DFT results

Q: What does HSE give for Nb2MoO8 [Cmm2] (lattice fixed to that of V2MoO8)?
A: The mean electron effective mass is 0.85 electron masses.

Q: What does LDA give for InAl5P2As4 [P3m1] (1 GPa)?
A: The mean electron effective mass is 0.34 electron masses.

Q: What does rev-vdW-DF2 give for TeAsI [P2_1/m] ((100) biaxial strain, ε_∥ = +2.4%, ε_⊥ = 0) (remark: doubtful)?
A: The mean electron effective mass is 0.19 electron masses.

Q: What does HSE give for K2Ti4O9 (potassium tetratitanate) [C2/m] (16 GPa) (remark: doubtful)?
A: The mean electron effective mass is 2.25 electron masses.